Relaxed structures from a DFT study of interstitial O near the interface of Al2O3 on Ga-terminated GaAs(001)

They can include metastable forms and reference structures, such as a clean host or a free molecule. Learned potentials proposed many of the starting structures, and made any amorphous part.

A periodic cell (Al56As48Ga56H2O96, charge +1, net moment 1 μB), relaxed in r2SCAN:
258
Lattice="11.3358 0 0 0 11.3358 0 -0.0466 0.1965 31.2178" pbc="T T T"
Ga 8.103 2.673 0.196
Ga 8.652 8.674 0.165
Ga 2.544 8.799 0.237
O 1.708 4.095 0.262
Ga 5.725 5.48 0.283
Ga 0.12 11.259 0.318
Ga 5.242 0.454 0.488
Ga 2.833 2.9 0.986
As 9.773 4.143 1.228
As 6.992 7.257 1.434
As 1.221 7.156 1.496
As 4.08 10.047 1.708
As 9.883 10.057 1.747
As 1.317 1.338 1.938
As 6.932 1.45 1.879
As 4.336 4.442 1.959
Ga 8.3 5.521 2.65
Ga 11.169 2.986 2.969
Ga 2.664 5.853 3.043
Ga 5.588 8.595 2.996
Ga 0.09 8.688 3.07
Ga 8.438 0.049 3.193
Ga 2.839 0.075 3.294
Ga 5.691 2.98 3.33
O 9.807 6.196 3.409
As 9.837 1.568 4.506
As 1.282 4.375 4.454
As 4.147 7.231 4.468
As 6.981 9.961 4.524
As 4.221 1.553 4.636
As 7.121 4.451 4.558
As 1.415 10.03 4.627
As 10.156 7.365 4.678
Ga 11.267 0.137 5.928
Ga 2.717 2.981 5.932
Ga 5.579 5.811 5.891
Ga 8.395 8.566 5.95
Ga 5.641 0.103 5.992
Ga 8.486 2.986 5.956
Ga 2.823 8.608 6
Ga 0.058 5.786 6.059
As 4.197 4.375 7.329
As 9.869 10.008 7.325
As 1.346 1.528 7.37
As 7.072 1.549 7.363
As 9.895 4.371 7.391
As 6.993 7.167 7.377
As 4.221 10.035 7.404
As 1.451 7.2 7.456
Ga 2.777 0.11 8.798
Ga 8.482 0.105 8.763
Ga 5.612 2.95 8.764
Ga 11.275 2.931 8.806
Ga 2.856 5.771 8.832
Ga 8.439 5.76 8.793
Ga 5.625 8.612 8.817
Ga 11.297 8.629 8.798
As 4.212 1.523 10.184
As 9.873 1.495 10.221
As 7.026 4.343 10.219
As 1.385 4.351 10.163
As 9.853 7.202 10.179
As 1.376 10.029 10.242
As 7.071 10.04 10.177
As 4.219 7.213 10.251
Ga 5.651 0.104 11.598
Ga 2.765 2.926 11.586
Ga 8.416 2.877 11.643
Ga 11.307 5.782 11.555
Ga 8.453 8.621 11.621
Ga 11.3 0.111 11.676
Ga 5.639 5.798 11.652
Ga 2.787 8.608 11.703
As 9.912 4.325 12.922
As 4.161 4.356 12.958
As 4.274 10.052 13.044
As 1.392 1.547 13.061
As 7.004 1.468 13.106
As 1.335 7.138 13.052
As 7.012 7.268 13.055
As 9.887 9.989 13.06
Ga 8.508 5.768 14.258
Ga 5.494 2.953 14.418
Ga 2.9 0.171 14.453
Ga 11.29 2.999 14.453
Ga 2.785 5.712 14.459
Ga 11.312 8.593 14.513
Ga 8.44 11.321 14.515
Ga 5.561 8.623 14.607
As 7 4.453 15.568
As 9.883 1.501 15.798
As 9.844 7.051 15.83
As 1.592 9.968 15.775
As 4.013 7.208 15.884
As 4.126 1.654 15.996
As 1.37 4.323 15.963
As 7.093 9.959 16.097
Ga 8.227 2.903 16.893
Ga 0.228 0.194 16.98
Ga 5.621 5.823 17.044
Ga 5.819 0.402 17.238
Ga 0.169 5.983 17.335
Ga 8.207 8.014 17.358
Ga 2.381 2.72 17.62
Ga 2.632 8.603 17.727
O 7.002 1.784 17.874
O 6.661 7.156 17.949
O 0.901 7.689 17.905
H 5.017 4.752 18.011
O 1.293 1.233 18.189
O 8.704 3.711 18.449
O 11.17 10.403 18.421
O 4.309 8.396 18.635
O 4.78 11.246 18.692
Al 11.093 8.7 18.821
O 11.253 5.087 18.925
O 9.422 7.995 18.864
O 2.83 3.887 19
O 2.324 9.98 19.219
Al 7.536 2.429 19.5
Al 5.808 7.613 19.545
Al 1.114 11.286 19.567
Al 10.025 3.875 19.677
Al 4.039 9.752 19.795
Al 5.196 0.798 20.122
O 6.378 3.775 20.07
Al 4.377 4.047 20.097
Al 1.378 4.753 20.136
O 4.901 6.048 20.21
O 6.911 0.76 20.308
O 9.13 2.303 20.296
O 0.339 3.166 20.34
O 1.872 6.604 20.283
O 7.328 6.903 20.4
O 6.065 9.311 20.408
Al 8.869 7.676 20.589
O -0.025 8.599 20.592
O 4.34 2.237 20.709
Al 7.227 5.19 20.806
O 10.888 11.275 20.765
O 9.039 4.91 20.857
O 1.85 0.878 21.001
Al 3.456 6.694 21.045
O 8.726 9.359 21.107
O 3.842 8.441 21.157
Al 7.321 10.496 21.193
O 4.274 11.018 21.188
Al 9.73 1.123 21.348
O 3.062 4.652 21.275
Al 0.564 7.071 21.416
Al 10.39 9.8 21.595
Al 0.89 2.206 21.665
O 0.303 5.286 21.654
Al 3.373 1.187 21.84
O 9.881 7.127 22.049
O 8.559 0.234 22.215
Al 5.008 9.269 22.266
Al 9.984 5.251 22.396
O 6.744 5.195 22.518
O 10.76 1.841 22.613
O 2.163 2.725 22.815
O 6.46 10.321 22.83
O 3.533 6.55 22.913
Al 2.963 4.474 23.034
O 1.041 7.674 23.024
O 6.029 7.862 23.03
O 6.661 2.097 23.252
O 9.011 3.841 23.305
Al 5.377 6.174 23.327
O 10.74 9.681 23.324
O 3.976 0.837 23.47
Al 7.22 3.781 23.499
O 4.613 4.362 23.616
O 3.713 9.395 23.61
Al 7.647 0.33 23.747
Al 10.638 7.608 23.833
Al 2.633 7.91 23.807
Al 9.83 2.443 23.999
O 10.624 5.811 24.028
Al 7.133 8.838 24.091
O 1.478 0.677 24.281
Al 5.329 1.609 24.277
Al 0.368 10.657 24.475
Al 3.066 10.883 24.469
Al 1.526 2.558 24.617
O 2.007 4.429 24.555
O 8.236 10.174 24.561
O 8.757 7.793 24.682
O 8.749 1.376 24.828
O 11.145 3.069 24.961
O 1.748 9.674 25.022
O 6.803 4.202 25.143
O 5.28 6.272 25.08
O 6.408 0.479 25.205
Al 4.993 4.441 25.409
Al 10.854 4.788 25.401
O 4.671 2.634 25.521
O 2.307 7.169 25.477
Al 9.465 9.371 25.509
O 11.001 8.156 25.576
O 6.098 8.941 25.62
O 10.596 10.762 25.826
Al 2.223 5.447 26.015
O 3.97 11.38 25.951
Al 1.315 8.449 26.241
O 9.373 5.114 26.329
Al 5.834 7.322 26.343
Al 7.779 1.129 26.408
O 2.016 2.293 26.38
Al 5.63 10.506 26.374
Al 8.942 7.081 26.504
Al 3.693 1.72 26.61
O 3.73 4.846 26.643
Al 7.588 4.552 26.699
O 0.607 5.217 26.741
O 7.319 6.488 26.817
O 7.908 2.764 27.021
O 8.854 8.896 27.099
O 4.584 7.216 27.579
Al 10.528 11.073 27.553
O 6.664 11.47 27.607
O 9.062 0.665 27.784
Al 0.849 2.286 27.777
O 6.027 4.503 27.774
O 2.068 9 27.765
O 4.811 9.816 27.853
O 0.687 0.541 28.025
O 10.658 3.144 27.989
O 9.923 6.898 27.999
Al 10.386 5.156 28.097
O 4.335 1.664 28.228
Al 4.488 5.516 28.245
Al 8.996 2.626 28.41
Al 3.727 8.517 28.398
O 10.99 9.684 28.515
O 8.607 4.485 28.746
Al 9.639 8.53 28.765
Al 4.803 11.293 28.775
Al 1.405 10.34 28.923
O 1.839 2.824 29.133
O 3.035 5.354 29.136
Al 7.664 11.421 29.204
Al 6.926 4.831 29.27
O 3.003 11.277 29.302
Al 3.119 1.707 29.541
O 0.092 5.341 29.575
O 5.673 6.026 29.7
O 8.408 9.82 29.718
O 8.242 1.799 29.838
Al 1.698 4.564 29.798
O 3.499 8.462 30.081
O 5.984 11.424 30.088
H 10.767 0.972 30.408
O 9.768 7.705 30.475
O 1.152 10.135 30.713
O 6.835 4.174 30.898
O 3.916 1.961 31.069
Ga 10.822 6.229 31.137

A periodic cell (Al56As48Ga56H2O96, charge +2), relaxed in r2SCAN:
258
Lattice="11.3358 0 0 0 11.3358 0 -0.0466 0.1965 31.2178" pbc="T T T"
Ga 8.102 2.675 0.187
Ga 8.648 8.675 0.158
Ga 2.548 8.8 0.229
O 1.698 4.095 0.272
Ga 5.721 5.484 0.272
Ga 0.12 11.255 0.312
Ga 5.243 0.455 0.481
Ga 2.833 2.898 0.98
As 9.773 4.147 1.222
As 6.99 7.26 1.428
As 1.222 7.155 1.488
As 4.08 10.051 1.704
As 9.883 10.053 1.745
As 1.317 1.336 1.935
As 6.934 1.452 1.875
As 4.337 4.442 1.952
Ga 8.299 5.527 2.638
Ga 11.169 2.991 2.956
Ga 2.665 5.854 3.032
Ga 5.59 8.597 2.986
Ga 0.097 8.689 3.061
Ga 8.44 0.051 3.186
Ga 2.842 0.078 3.289
Ga 5.694 2.982 3.322
O 9.803 6.195 3.415
As 1.285 4.375 4.445
As 9.84 1.57 4.497
As 7.124 4.453 4.549
As 4.149 7.232 4.459
As 6.985 9.962 4.518
As 4.225 1.555 4.63
As 1.419 10.031 4.621
As 10.162 7.367 4.672
Ga 11.267 0.14 5.921
Ga 2.719 2.983 5.927
Ga 8.488 2.987 5.95
Ga 5.582 5.814 5.884
Ga 8.399 8.569 5.95
Ga 5.645 0.102 5.987
Ga 2.827 8.607 5.994
Ga 0.061 5.778 6.056
As 4.198 4.379 7.32
As 9.871 10.013 7.321
As 1.348 1.529 7.362
As 7.074 1.552 7.355
As 9.895 4.37 7.386
As 1.45 7.201 7.445
As 6.995 7.168 7.37
As 4.223 10.036 7.398
Ga 2.778 0.113 8.796
Ga 8.482 0.11 8.763
Ga 11.276 2.93 8.805
Ga 5.614 2.955 8.761
Ga 2.855 5.769 8.831
Ga 8.441 5.763 8.793
Ga 5.627 8.614 8.816
Ga 11.299 8.632 8.796
As 4.216 1.526 10.176
As 9.874 1.497 10.218
As 1.387 4.349 10.159
As 7.03 4.344 10.214
As 4.219 7.213 10.243
As 9.857 7.203 10.172
As 1.379 10.031 10.237
As 7.073 10.041 10.171
Ga 5.655 0.11 11.598
Ga 2.769 2.925 11.589
Ga 8.418 2.879 11.649
Ga 11.308 5.782 11.555
Ga 8.457 8.622 11.621
Ga 11.302 0.111 11.68
Ga 5.64 5.799 11.654
Ga 2.79 8.61 11.705
As 9.916 4.326 12.92
As 4.165 4.356 12.954
As 1.337 7.138 13.045
As 7.016 7.268 13.046
As 4.28 10.055 13.037
As 1.395 1.546 13.059
As 7.008 1.47 13.104
As 9.89 9.989 13.058
Ga 8.513 5.768 14.265
Ga 5.494 2.953 14.427
Ga 2.906 0.17 14.462
Ga 11.297 3.002 14.46
Ga 2.787 5.715 14.465
Ga 11.313 8.588 14.518
Ga 8.443 11.319 14.524
Ga 5.571 8.63 14.605
As 7 4.456 15.565
As 9.89 1.501 15.793
As 9.846 7.053 15.832
As 1.598 9.957 15.772
As 4.026 7.217 15.867
As 4.127 1.655 15.998
As 1.375 4.325 15.965
As 7.095 9.959 16.098
Ga 8.234 2.907 16.898
Ga 0.233 0.191 16.99
Ga 5.62 5.826 17.052
Ga 5.825 0.407 17.249
Ga 0.172 5.985 17.345
Ga 8.204 8.01 17.37
Ga 2.379 2.719 17.637
Ga 2.616 8.621 17.77
O 7.011 1.786 17.867
O 6.655 7.157 17.95
O 0.895 7.695 17.908
H 4.999 4.752 17.994
O 1.296 1.228 18.19
O 8.708 3.72 18.445
O 11.174 10.399 18.42
O 4.303 8.399 18.625
O 4.777 11.26 18.694
Al 11.082 8.698 18.831
O 11.255 5.089 18.926
O 9.415 7.989 18.867
O 2.835 3.889 19.001
O 2.33 9.983 19.228
Al 7.533 2.427 19.505
Al 5.801 7.612 19.554
Al 1.11 11.284 19.582
Al 10.026 3.876 19.681
Al 4.059 9.757 19.801
Al 5.191 0.807 20.131
O 6.376 3.775 20.062
Al 4.374 4.049 20.11
Al 1.376 4.758 20.147
O 4.89 6.042 20.202
O 6.907 0.767 20.304
O 9.132 2.301 20.287
O 0.341 3.167 20.338
O 1.867 6.611 20.286
O 7.319 6.9 20.4
O 6.066 9.319 20.381
Al 8.861 7.672 20.598
O -0.03 8.602 20.596
O 4.335 2.244 20.72
Al 7.227 5.186 20.808
O 10.884 11.273 20.763
O 9.038 4.91 20.856
O 1.846 0.879 21.004
Al 3.451 6.693 21.05
O 8.72 9.356 21.105
O 3.861 8.437 21.15
Al 7.317 10.496 21.188
O 4.271 11.021 21.189
Al 9.728 1.123 21.346
O 3.051 4.655 21.279
Al 0.557 7.073 21.422
Al 10.38 9.802 21.602
Al 0.888 2.208 21.669
O 0.298 5.286 21.654
Al 3.367 1.191 21.85
O 9.877 7.126 22.051
O 8.556 0.232 22.21
Al 5.003 9.267 22.283
Al 9.98 5.248 22.401
O 6.738 5.191 22.516
O 10.756 1.842 22.61
O 2.164 2.721 22.817
O 6.456 10.319 22.823
O 3.53 6.553 22.915
Al 2.959 4.473 23.039
O 1.036 7.673 23.029
O 6.028 7.859 23.03
O 6.657 2.093 23.25
O 9.008 3.839 23.303
Al 5.374 6.172 23.331
O 10.737 9.681 23.328
O 3.974 0.831 23.475
Al 7.216 3.777 23.499
O 4.609 4.363 23.616
O 3.706 9.391 23.612
Al 7.645 0.327 23.745
Al 10.634 7.605 23.84
Al 2.626 7.907 23.817
Al 9.827 2.442 24
O 10.622 5.809 24.029
Al 7.136 8.829 24.094
O 1.476 0.675 24.284
Al 5.327 1.604 24.279
Al 0.365 10.655 24.479
Al 3.062 10.881 24.476
Al 1.524 2.554 24.622
O 2.003 4.426 24.558
O 8.234 10.17 24.555
O 8.756 7.79 24.683
O 8.746 1.373 24.826
O 11.142 3.066 24.961
O 1.745 9.671 25.027
O 6.798 4.199 25.141
O 5.276 6.27 25.083
O 6.408 0.475 25.204
Al 4.989 4.439 25.41
Al 10.853 4.785 25.403
O 4.669 2.633 25.52
O 2.303 7.166 25.483
Al 9.462 9.371 25.511
O 10.998 8.155 25.582
O 6.098 8.937 25.619
O 10.592 10.762 25.828
Al 2.221 5.444 26.018
O 3.97 11.378 25.955
Al 1.312 8.447 26.248
O 9.372 5.112 26.331
Al 5.832 7.319 26.346
Al 7.776 1.13 26.407
O 2.015 2.291 26.383
Al 5.629 10.502 26.372
Al 8.942 7.078 26.506
Al 3.693 1.719 26.611
O 3.727 4.842 26.648
Al 7.586 4.551 26.694
O 0.606 5.214 26.744
O 7.318 6.485 26.818
O 7.91 2.764 27.021
O 8.851 8.893 27.1
O 4.58 7.211 27.58
Al 10.526 11.073 27.554
O 6.659 11.472 27.609
O 9.058 0.663 27.787
Al 0.85 2.285 27.781
O 6.03 4.501 27.776
O 2.07 8.997 27.771
O 4.814 9.812 27.854
O 0.686 0.54 28.029
O 10.66 3.143 27.991
O 9.924 6.895 28.002
Al 10.389 5.153 28.096
O 4.336 1.665 28.228
Al 4.492 5.511 28.246
Al 8.998 2.628 28.409
Al 3.73 8.515 28.4
O 10.99 9.684 28.515
O 8.614 4.483 28.755
Al 9.64 8.528 28.76
Al 4.81 11.294 28.769
Al 1.407 10.341 28.918
O 1.837 2.819 29.142
O 3.056 5.334 29.162
Al 7.667 11.422 29.2
Al 6.933 4.835 29.268
O 3.008 11.273 29.303
Al 3.122 1.704 29.539
O 0.099 5.342 29.574
O 5.686 6.036 29.695
O 8.409 9.821 29.719
O 8.244 1.8 29.84
Al 1.701 4.559 29.804
O 3.508 8.453 30.085
O 5.987 11.425 30.088
H 10.761 0.975 30.413
O 9.768 7.706 30.476
O 1.154 10.135 30.712
O 6.834 4.179 30.899
O 3.915 1.96 31.071
Ga 10.822 6.23 31.126

A periodic cell (Al56As48Ga56H2O96), relaxed in r2SCAN:
258
Lattice="11.3358 0 0 0 11.3358 0 -0.0466 0.1965 31.2178" pbc="T T T"
Ga 8.623 8.729 0.136
O 1.732 4.113 0.249
Ga 2.554 8.831 0.232
Ga 8.147 2.776 0.25
Ga 5.696 5.497 0.271
Ga 0.138 11.317 0.275
Ga 5.254 0.494 0.494
Ga 2.841 2.916 0.993
As 6.899 7.335 1.342
As 9.779 4.341 1.392
As 1.242 7.158 1.483
As 4.065 10.089 1.701
As 9.862 10.148 1.667
As 1.3 1.367 1.929
As 6.953 1.493 1.869
As 4.349 4.45 1.968
Ga 8.269 5.822 2.742
Ga 11.205 3.023 3.038
Ga 5.566 8.638 2.99
Ga 11.281 8.64 2.964
Ga 2.683 5.85 3.072
Ga 8.442 0.086 3.191
Ga 2.76 0.038 3.3
Ga 5.71 2.993 3.343
As 9.569 7.358 4.15
As 9.851 1.576 4.523
As 1.46 4.244 4.496
As 7.158 4.479 4.549
As 4.169 7.234 4.472
As 6.992 9.977 4.515
As 4.25 1.475 4.611
As 1.311 9.929 4.583
O 10.394 5.942 4.758
Ga 11.266 0.104 5.928
Ga 5.602 5.798 5.899
Ga 8.399 8.578 5.943
Ga 5.649 0.069 5.997
Ga 2.829 2.869 5.975
Ga 8.5 2.989 5.977
Ga 2.791 8.582 5.975
Ga 0.167 5.499 6.127
As 4.221 4.356 7.346
As 9.863 9.995 7.333
As 1.364 1.474 7.382
As 7.066 1.533 7.364
As 7.025 7.146 7.38
As 1.395 7.167 7.404
As 4.211 9.991 7.391
As 9.908 4.268 7.493
Ga 2.786 0.06 8.804
Ga 8.471 0.082 8.764
Ga 5.621 2.927 8.781
Ga 8.455 5.729 8.812
Ga 2.823 5.754 8.799
Ga 5.625 8.575 8.807
Ga 11.28 8.595 8.791
Ga 11.288 2.836 8.865
As 4.211 1.492 10.191
As 1.389 4.319 10.169
As 7.032 4.318 10.236
As 4.205 7.178 10.236
As 9.855 7.179 10.198
As 1.374 9.984 10.243
As 7.058 10.013 10.178
As 9.865 1.428 10.261
Ga 5.648 0.075 11.599
Ga 8.421 2.848 11.648
Ga 2.771 2.902 11.583
Ga 5.628 5.772 11.64
Ga 11.314 5.753 11.556
Ga 8.444 8.6 11.621
Ga 2.788 8.573 11.696
Ga 11.304 11.394 11.689
As 9.91 4.304 12.928
As 4.161 4.331 12.965
As 7.001 1.442 13.112
As 1.393 1.523 13.061
As 1.338 7.112 13.062
As 6.999 7.246 13.056
As 4.268 10.025 13.05
As 9.883 9.952 13.077
Ga 8.5 5.75 14.244
Ga 2.899 0.154 14.441
Ga 5.499 2.933 14.41
Ga 11.288 2.974 14.443
Ga 2.787 5.685 14.453
Ga -0.02 8.568 14.514
Ga 8.44 11.302 14.509
Ga 5.553 8.597 14.607
As 7.001 4.435 15.574
As 9.879 1.484 15.802
As 9.838 7.03 15.829
As 1.59 9.963 15.779
As 4.007 7.176 15.901
As 4.126 1.639 15.994
As 1.364 4.307 15.96
As 7.09 9.946 16.097
Ga 8.23 2.889 16.885
Ga 0.23 0.188 16.971
Ga 5.626 5.803 17.044
Ga 5.818 0.393 17.227
Ga 0.167 5.973 17.322
Ga 8.211 8.011 17.346
Ga 2.382 2.717 17.605
Ga 2.649 8.578 17.68
O 6.998 1.779 17.881
O 6.668 7.146 17.95
O 0.906 7.678 17.9
H 5.04 4.732 18.036
O 1.29 1.235 18.188
O 8.708 3.699 18.448
O 11.166 10.407 18.424
O 4.317 8.399 18.638
O 4.785 11.233 18.691
Al 11.108 8.7 18.808
O 11.255 5.087 18.924
O 9.432 8 18.86
O 2.825 3.886 18.998
O 2.317 9.982 19.217
Al 7.543 2.436 19.495
Al 5.819 7.622 19.533
Al 1.118 11.291 19.555
Al 10.028 3.879 19.674
Al 4.02 9.754 19.784
Al 5.207 0.793 20.108
O 6.389 3.781 20.075
Al 4.386 4.051 20.075
Al 1.385 4.754 20.122
O 4.919 6.061 20.21
O 6.92 0.76 20.313
O 9.13 2.314 20.31
O 0.34 3.17 20.345
O 1.882 6.604 20.276
O 7.339 6.916 20.4
O 6.073 9.311 20.427
Al 8.881 7.689 20.579
O -0.015 8.603 20.586
O 4.351 2.236 20.692
Al 7.232 5.203 20.799
O 10.897 11.287 20.767
O 9.046 4.921 20.853
O 1.857 0.884 21.002
Al 3.466 6.699 21.034
O 8.737 9.37 21.107
O 3.832 8.45 21.158
Al 7.332 10.504 21.195
O 4.281 11.019 21.185
O 3.082 4.659 21.268
Al 9.738 1.131 21.351
Al 0.577 7.079 21.406
Al 10.404 9.806 21.585
Al 0.899 2.211 21.666
O 0.314 5.295 21.652
Al 3.387 1.19 21.824
O 9.889 7.14 22.046
O 8.566 0.247 22.221
Al 5.015 9.284 22.244
Al 9.994 5.265 22.388
O 6.755 5.211 22.515
O 10.771 1.846 22.62
O 2.167 2.745 22.813
O 6.467 10.335 22.834
O 3.542 6.557 22.908
Al 2.974 4.49 23.026
O 1.05 7.688 23.016
O 6.032 7.878 23.028
O 6.671 2.113 23.25
O 9.023 3.856 23.302
Al 5.388 6.189 23.319
O 10.749 9.697 23.32
O 3.984 0.855 23.462
Al 7.232 3.798 23.493
O 4.623 4.374 23.615
O 3.721 9.411 23.604
Al 7.653 0.351 23.747
Al 10.646 7.625 23.823
Al 2.646 7.923 23.791
Al 9.84 2.46 23.998
O 10.631 5.829 24.022
Al 7.133 8.865 24.081
O 1.487 0.699 24.279
Al 5.335 1.628 24.27
O 2.013 4.452 24.548
Al 0.374 10.68 24.468
Al 3.074 10.9 24.462
Al 1.534 2.581 24.609
O 8.24 10.195 24.559
O 8.765 7.814 24.675
O 8.754 1.399 24.832
O 11.152 3.088 24.961
O 1.753 9.699 25.016
O 6.819 4.219 25.138
O 5.296 6.288 25.073
O 6.415 0.502 25.204
Al 5.008 4.458 25.405
Al 10.862 4.809 25.396
O 4.684 2.651 25.519
O 2.317 7.191 25.467
Al 9.474 9.392 25.497
O 11.01 8.177 25.568
O 6.104 8.966 25.616
O 10.598 10.788 25.817
O 3.977 11.4 25.946
Al 2.23 5.469 26.009
Al 1.325 8.47 26.229
O 9.382 5.141 26.324
Al 5.843 7.344 26.334
Al 7.783 1.16 26.41
O 2.026 2.32 26.371
Al 5.639 10.531 26.373
Al 8.952 7.107 26.495
Al 3.7 1.741 26.604
O 3.739 4.865 26.628
Al 7.599 4.577 26.695
O 0.614 5.242 26.735
O 7.329 6.515 26.815
O 7.918 2.792 27.027
O 8.862 8.92 27.087
Al 10.531 11.103 27.545
O 6.668 0.173 27.609
O 4.589 7.242 27.564
O 9.067 0.699 27.795
Al 0.856 2.313 27.766
O 6.032 4.526 27.756
O 2.078 9.026 27.752
O 4.824 9.844 27.855
O 0.698 0.566 28.003
O 10.666 3.176 27.984
O 9.936 6.929 27.991
Al 10.389 5.186 28.094
O 4.341 1.693 28.223
Al 4.478 5.54 28.229
Al 9.006 2.665 28.42
Al 3.734 8.542 28.389
O 10.997 9.713 28.503
O 8.608 4.524 28.735
Al 9.643 8.562 28.754
Al 4.819 11.325 28.774
Al 1.414 10.364 28.91
O 1.846 2.849 29.121
O 2.998 5.4 29.086
Al 7.679 11.476 29.21
Al 6.922 4.858 29.259
O 3.011 11.303 29.291
Al 3.123 1.732 29.536
O 0.077 5.357 29.584
O 5.635 6.018 29.681
O 8.407 9.862 29.686
Al 1.693 4.59 29.789
O 8.275 1.866 29.871
O 3.497 8.484 30.069
O 5.998 11.468 30.087
H 10.835 1.035 30.34
O 9.758 7.748 30.466
O 1.157 10.159 30.697
O 6.87 4.24 30.901
O 3.923 1.99 31.061
Ga 10.83 6.28 31.136
